Calculated properties

At the r²SCAN level, monoclinic As$_4$Ba$_2$Mg$_2$Sr (#12) shows a maximum zone-centre vibrational frequency of the computational cell of 273.7 1/cm and a ΔH$_{mix}$ relative to Ba$_3$Mg$_2$As$_4$ (C2/m) and Sr$_3$Mg$_2$As$_4$ (C2/m) of -13.06 meV atom⁻¹.
According to GGA-PBEsol, tetragonal BeSe$_2$Zn (#115) has a maximum zone-centre vibrational frequency of the computational cell of 516.1 1/cm and a ΔH$_{mix}$ relative to ZnSe (F$\bar{4}$3m) and BeSe (F$\bar{4}$3m) of 25.16 meV atom⁻¹.